Y2Rh2Zn (Immm) by r²SCAN -> real dielectric function ε_1(633 nm) 1.3, absorptive part ε_2 of the complex permittivity for 633 nm light 15